[GGA-PBEsol] ordered TiNi₂In₀.₅Ga₀.₅ in No. 123: electronic density of states near the Fermi level (within about 0.2 eV) = 1.021 states/eV per atom, Voigt–Reuss–Hill shear modulus = 51.15 GPa, E_Hill = 139.2 GPa, C11 = 250.7 GPa, C12 = 108.7 GPa, C13 = 147.4 GPa
[r²SCAN] TiGaPt₁₀P₂ in No. 139: volume = 15.2 Å3/atom
[DFT-LDA] Si4CGe3 in P3m1: electronic density of states near the Fermi level (within about 0.2 eV) = 0.117 states/eV per atom
[rVV10] C₂₄H₁₅F₆O₈BiS₈ in No. 2: incompressibility = 25 GPa
[GGA-PBEsol] NbVRu3Si2 in R3m: electronic density of states near the Fermi level (within about 0.2 eV) = 0.125 states/eV per atom
[r²SCAN+rVV10] NbW₃Se₅Te₃ in No. 156, +1.5% uniaxial strain along [0001]: cell length a = 3.422 Å, cell length c = 27.36 Å, density = 8.512 g cm⁻³, mean nearest-neighbour distance = 2.601 Å, shortest bond length from Se to its first coordination sphere = 2.547 Å, longest Se bond length in the first coordination shell = 2.569 Å
[r²SCAN] ordered Mg₀.₅Hg₀.₂₅Zn₀.₂₅Te in No. 156: theoretical lowest direct band-gap energy E_dir = 0.947 eV
[GGA-PBEsol] W2HfVN4 in R3m: total magnetic moment per atom = 0.07 μ_B/atom
[MACE-MPA-0 (machine-learned potential)] Sc₂Pd₃ZnSi₄ in No. 115: volume = 16.3 Å3/atom
[PET-OMat-S (machine-learned potential)] NaTlIn₂Cl₄ in No. 10: E_f = -1.24 eV per atom
[r²SCAN] HgSiSe in No. 156, at 1 GPa: electronic density of states near the Fermi level (within about 0.2 eV) = 0.265 states/eV per atom, mean carrier speed at the Fermi energy = 7.268 10⁵ m/s
[SOGGA] BaCaScNbO₆ in No. 146 (remark: doubtful): effective mass of electrons = 1.52 m_0
[HSE06+BSE] BaHfAsPO₈ in No. 8, +1.6% biaxial strain in the (100) plane: binding energy of the first direct exciton = 1.570 eV, energy of the lowest optically active exciton = 4.854 eV, refractive index n at 589 nm with electron-hole interaction = 1.802
[rVV10] C18H10Cl2P2 in P21/c: effective mass of electrons = 2.83 m_0
[PBEsol+SOC] U₃RuRh₂Sn₃ in No. 174: electronic density of states near the Fermi level (within about 0.2 eV) = 1.677 states/eV per atom, largest local spin magnetic moment μ_spin = 1.563 μ_B, magnitude of the largest atomic orbital magnetic moment = 2.200 μ_B
[HSE] Pb₂CSn in No. 40, +1.5% biaxial strain in the (001) plane, other dimensions held: theoretical band-gap energy = 0.00 eV
[HSE] Ba₆MgLi in No. 139: electronic density of states near the Fermi level (within about 0.2 eV) = 1.149 states/eV per atom, Voigt–Reuss–Hill shear modulus = 7.19 GPa, E_Hill = 17.37 GPa, C11 = 17.45 GPa, C12 = 5.61 GPa, C13 = 6.79 GPa
[GGA-PBEsol] Ta₅Ru in No. 12, -1% biaxial strain in the (001) plane: volume = 16.6 Å3/atom
[PET-OMat-S (machine-learned potential)] AlAg₃ in No. 221: volume = 17.1 Å3/atom
[HSE] RaSr₂Cd₆As₆ in No. 162 (remark: doubtful: it includes the strain energy of another functional's geometry): E_f = -0.72 eV per atom
[rev-vdW-DF2] PCl₂ in No. 2: volume = 27.0 Å3/atom
[HSE] TiPt₂Al in No. 123: theoretical band-gap energy = 0.00 eV
[r²SCAN+rVV10] ordered SnSe₀.₅Te₀.₅ in No. 8, +0.5% uniaxial strain along [100]: effective mass of electrons = 0.18 m_0
[GGA-PBEsol] La2Pd4Al3Si in P-4m2, +1.6% biaxial strain in the (100) plane (remark: doubtful): electronic density of states near the Fermi level (within about 0.2 eV) = 0.646 states/eV per atom
[DFT-LDA] SnCl3F3Si in C2/m: theoretical lowest direct band-gap energy E_dir = 3.040 eV
[r²SCAN] Ni₂In in No. 164: electronic density of states near the Fermi level (within about 0.2 eV) = 0.645 states/eV per atom, ΔE relative to P63/mmc = -28.16 meV atom⁻¹
[r²SCAN+D3(BJ)] AsSe₂ in No. 5: effective mass of electrons = 1.29 m_0
[SG4] CaSnTeO₆ in No. 149, +2% uniaxial strain along [1-100]: directionally averaged hole effective mass (harmonic mean) = 3.518 m_0, total energy per atom referenced to zero strain = 2.695 meV atom⁻¹, uniaxial tensile stress (negative in compression) = 3.338 GPa
[rev-vdW-DF2] tritin tetroxide in No. 14, +1.5% uniaxial strain along [001]: effective mass of electrons = 0.60 m_0
[GGA-PBEsol] MnRh2In4 in P4/mmm: volume = 18.2 Å3/atom
[r²SCAN] plutonium diselenide in No. 129: volume = 23.8 Å3/atom
[HSE] NaAc₂FeSe₆ in No. 225: total magnetic moment per atom = 0.32 μ_B/atom